[RPBE ΔSCF on r²SCAN+rVV10 geometries] clean Co(0001) surface, surface Co atom (bonded to 9 Co, and to Al of the adsorbate; level with the adsorbate-free surface's top heavy atom; one of 3 alike) beside reacted AlEt3 (split into C4H10Al (on Co) and C2H5 (on Co)), θ = 1.19 nm⁻² (remark: its lab check passed, but had no case like this; its calibration, in a metal, may not carry over; other products may be lower; about the mean of a spin-split line): binding energy E_b of the cobalt 2p3/2 level with respect to the Fermi energy after calibration to one experimental line = 778.18 eV
[HSE06 (relaxed in HSE06)] interstitial fluorine in amorphous In₂O₃, at a site where it rests at charge -1 as a fluoride ion, with F bonded to In at 2.23 Å, In at 2.40 Å, In at 2.41 Å, In at 2.58 Å, Fermi level at the conduction band minimum, against ½F2 (remark: a learned potential made the glass; not checked against measurements; one site in one model): E_f (q = -1) = -3.32 eV
[transition-state theory on r²SCAN+rVV10] bare Pt(111), reaction Ru(PhEt)(Et-chd) → Ru(Et-chd)* + PhEt* (Ru(PhEt)(Et-chd) = (1-ethyl-1,4-cyclohexadiene)(ethylbenzene)ruthenium), 1.07 nm² cell, gas at 10 Pa (remark: this method missed its lab check on sticking probabilities; a higher saddle may lie on the way; an upper limit; crowded by its periodic images; its electronic state is in doubt; no saddle was found; the adsorbed molecule has a nearly broken bond): lg(r_net / s⁻¹) per site, competing pathways excluded, T = 150 °C = 4.2, lg(r_net / s⁻¹) per site, competing pathways excluded, T = 250 °C = 4.1, lg(r_net / s⁻¹) per site, competing pathways excluded, T = 350 °C = 4.1, lg(r_net / s⁻¹) per site, competing pathways excluded, T = 450 °C = 4.0
[RPBE//r²SCAN+rVV10] Ge(100)-(2×1), with one H on each dimer atom, etch step (*Ge)2(*GeH)GeF + H2O(g) → (*Ge)(*GeH)GeF(OH) + *GeH (H2O breaking the Ge-Ge back bond), 1.28 nm² cell (remark: not checked against measurements): binding energy of the reactant to the surface (negative if bound) = -0.06 eV, energy of reaction (infinitely separated reactants to product) = 0.78 eV
[harmonic transition-state theory on rev-vdW-DF2] hydrogen loss from adsorbed SiH₂ (SiH₂* → SiH* + H*) on the Ni/Si-terminated NiSi(010) slab with bulk axes b < a < c (remark: this method missed its lab check on barriers; the saddle has no imaginary mode on a rigid slab): log10 of the forward rate coefficient in s⁻¹ at 200 °C = 11.5, log10 of the forward rate coefficient in s⁻¹ at 300 °C = 11.7, log10 of the forward rate coefficient in s⁻¹ at 400 °C = 11.9, 300 °C reverse rate constant per site at unit coverages, log10(k/s⁻¹) = 10.1
[CCSD(T)//ωB97X-D3(BJ)] gas-phase dissociative ionization e⁻ + InMe(vinyl) → InMe + C2H3⁺ + 2 e⁻ (remark: not checked against measurements): thermodynamic threshold energy at 0 K = 10.02 eV
[RPBE//rev-vdW-DF2] CH₃NH₂ adsorbate on the Co/Si-terminated CoSi₂(110) facet (remark: the same calculation in rev-vdW-DF2 missed its lab check on binding energies): adsorption free energy in the harmonic approximation at 200 °C and 10 Pa = 0.63 eV, adsorption free energy in the harmonic approximation at 300 °C and 10 Pa = 0.87 eV, adsorption free energy in the harmonic approximation at 400 °C and 10 Pa = 1.12 eV
[RPBE on rescaled rev-vdW-DF2 geometries] substitutional Ti at a site 2.2 Å below the Nb(110) surface (remark: the same calculation in rev-vdW-DF2 missed its lab check on pure metals): E_sub (Ti replacing Nb, solid Ti and Nb as references) = 0.04 eV, segregation energy relative to the equivalent site 4.6 Å below the surface (negative if this site is favored) = -0.03 eV
[r²SCAN+rVV10] a 3-atom Ir cluster on Si(100)-(2×1), with one H on each dimer atom, lowest form found, including any reaction with the surface (remark: this method missed its lab check; may include a change of the surface itself; it reacts with the surface, and a lower structure may well be missing): average adatom–adatom binding energy per atom of the cluster, isolated-adatom reference (positive = attractive) = 0.63 eV, formation energy per atom with respect to bulk metal = 1.17 eV, E_bind per atom, free-atom reference (positive = stable) = 6.41 eV
[r²SCAN+rVV10] initially bare β-Si3N4(10-10), after replacing 2.3 N per nm² by 3 F each, 1.32 nm² cell (remark: a rebuilt layer, which a real surface needn't reach): initial mean Bader charge of surface Si later bonded to 1 added F = 3.15 e, post-modification mean Bader charge of surface Si bound to 1 added F = 3.24 e, initial mean bond distance to back-bonded N neighbours, intact bonds, for surface Si that takes up 1 added F = 1.727 angstrom, mean bond distance from surface Si carrying 1 added F to its back-bonded N neighbours, intact bonds, after modification = 1.712 angstrom
[r²SCAN] amorphous indium gallium oxide with an atomic In:Ga ratio of 3:1, 12 O atoms (those within 4 Å of the defect) at an O vacancy (charge +2; the missing O was bonded to 2 In and 1 Ga; nearest metals In at 2.1 Å, Ga at 2.4 Å, In at 2.8 Å, In at 3.1 Å and In at 3.5 Å) (remark: not checked against measurements; a learned potential made the glass; includes a lasting rearrangement of the glass; without the cell's charged background, about 0.2 eV higher per unit of positive charge): mean O 1s binding energy shift in the initial-state approximation, relative to the same atoms without the defect = 0.04 eV
[ωB97M-V/SMD//B3LYP-D4] oxidation by aqueous H₂O₂ of the Si-Si bond at a (100)-like SiHF-Si edge site of the H-terminated Si10 cage model of silicon, 3 more waters included explicitly, 1 mol dm⁻³ etchant, oxidation proceeds stepwise (remark: this method missed its lab check): free energy of the pre-reaction complex with respect to the isolated reactants at 25 °C = 24.0 kJ/mol, free energy ΔG of the reaction intermediate referenced to infinitely separated reactants (adduct, 25 °C) = 41.9 kJ/mol, relative Gibbs energy of TS2 at 25 °C (forming Si–O, breaking Si–Si and O–O, 2 H transfers, separated reactants = 0) = 87.9 kJ/mol, relative free energy of the product complex (PC) at 25 °C, with the sum of the isolated reactants set to zero = -474.8 kJ/mol
[r²SCAN+rVV10] a-TiO₂ (4.1 OH/nm²), reaction HfCp2Me2 → Hf(C5H5)2Me* + Me* (HfCp2Me2 = bis(cyclopentadienyl)dimethylhafnium), cell footprint 1.46 nm² (remark: one patch of a glass that a learned potential made): Hf–O separation at the saddle point for the bond that forms = 2.27 angstrom, C–Ti separation at the saddle point for the bond that forms = 2.32 angstrom, d_TS(Hf–C) of the bond cleaved in the reaction = 2.51 angstrom, lower bound on the imaginary frequency of the transition state = 207 cm-1
[LAK on r²SCAN geometries] amorphous In-Ga-Zn oxide (In:Ga:Zn = 1:3:2), Ga atom (bonded to 4 O; 3.25 Å from the defect) at an O vacancy (charge +2; the missing O was bonded to 2 In and 1 Ga; nearest metals Ga at 2.0 Å, Ga at 2.4 Å, In at 2.4 Å, In at 3.0 Å and Ga at 3.0 Å) (remark: such values missed their lab check; a learned potential made the glass; includes a lasting rearrangement of the glass): nuclear quadrupole coupling constant C_Q of ⁷¹Ga = 26.8 MHz
[r²SCAN+rVV10] a single Ru adatom on Cu(111) with Sn in a quarter of its top layer (remark: this method missed its lab check on metal adatoms; functionals disagree on its spin; the added element's arrangement is assumed): adatom adsorption energy E_ads (gas-phase atom as zero, negative if bound) = -3.911 eV
[LDA] charge-compensated La/Ce co-doped polar orthorhombic ZrO₂ (Pca2_1) with La on 12.5% and Ce on 6.25% of cation sites and vacancies on 3.12% of O sites, relaxed lattice parameters and positions (zero stress), one Zr₂₆La₄Ce₂O₆₂ SQS, no configurational averaging (remark: not checked against measurements; the polar phase is strongly distorted): bulk modulus (Voigt–Reuss–Hill average) = 213 GPa, Hill average of the shear modulus, μ_H = 85 GPa
[RPBE] L12 Mg3In (space group Pm-3m) (remark: not checked against measurements): squared intraband plasma frequency in energy units, ħ²ω_p² = 63.3 eV²
[scalar-relativistic PBE0] an isolated pair of neutral Si and Mo atoms, lowest electronic state found, relative to the separate atoms (remark: not checked against measurements): pair interaction energy at an interatomic distance of 1.1 Å = 66.68 eV, pair interaction energy at an interatomic distance of 1.2 Å = 42.33 eV, pair interaction energy at an interatomic distance of 1.3 Å = 26.69 eV, pair interaction energy at an interatomic distance of 1.4 Å = 16.29 eV, pair interaction energy at an interatomic distance of 1.5 Å = 9.555 eV, pair interaction energy at an interatomic distance of 1.6 Å = 5.137 eV
[LAK on r²SCAN geometries] amorphous gallium zinc oxide with an atomic Ga:Zn ratio of 5:1, O atom (bonded to 2 Ga and 1 Zn at 1.81 to 1.94 Å) (the lower in coupling of 2 such), pristine, quenched model 1 (remark: such values missed their lab check; a learned potential made the glass): ¹⁷O quadrupole coupling constant (C_Q) = -4.52 MHz
[HSE06 on r²SCAN geometries] amorphous In-Ga-Zn oxide (In:Ga:Zn = 5:1:6), In atom (bonded to 5 O; 3.96 Å from the defect) at interstitial H (charge +1; as a hydroxyl; nearest metals In at 2.5 Å, In at 2.7 Å, In at 2.7 Å, Zn at 2.8 Å and Zn at 3.0 Å) (remark: such values missed their lab check, which had only other elements; a learned potential made the glass): ¹¹⁵In NQCC (C_Q) = 168 MHz
[r²SCAN] As on Ga's site near the interface of Al2O3 on As-terminated In0.5Ga0.5As(001), 8.4 Å into the In0.5Ga0.5As from interface 2, the lower As-terminated (001) face of In0.5Ga0.5As against Al2O3, at a site bonded to 4 As, Fermi level at the VBM of In0.5Ga0.5As, against grey As and α-Ga (remark: one site in one model; not checked against measurements): E_f (q = +2) = 1.99 eV, E_f (q = +1) = 1.92 eV, E_f (q = 0) = 2.14 eV
[rev-vdW-DF2] Ta(HBr)(NH₂)Br₃* on the N-terminated ε-TaN(101̄1) surface: net charge of the adsorbed species by Bader analysis = -0.74 e, adsorption-induced work function change at a coverage of one adsorbate per 1.12 nm² = -0.23 eV, largest harmonic frequency of the adsorbed species = 3398 cm-1
[HSE06 + Boltzmann transport with a constant mean free path] ZrCu (space group P21/m), r2SCAN structure, axes a < b < c (remark: not checked against measurements; the lattice has imaginary phonons at 295 K in one or more functionals): three-axis-averaged transverse orbital Δρ/ρ(0) at Bℓ = 100 T nm (ℓ the mean free path) = 1.3 %, three-axis-averaged transverse orbital Δρ/ρ(0) at Bℓ = 1000 T nm (ℓ the mean free path) = 34 %, longitudinal Lorentz-force magnetoresistance Δρ/ρ_0 (three-axis mean, B × mean free path = 100 T nm) = 0.49 %, longitudinal Lorentz-force magnetoresistance Δρ/ρ_0 (three-axis mean, B × mean free path = 1000 T nm) = 11 %
[r²SCAN] V_O–2H complex near the interface of a-Al₂O₃ on a-InGaZnO₄, 1.6 Å from interface 2 on the amorphous InGaZnO₄ side (remark: one site in one model; one charge is only metastable; the passivant doesn't stay bonded at the defect; the same calculation in HSE06 missed its lab check): ε(+2/+1) − E_VBM, a-InGaZnO₄ = 3.57 eV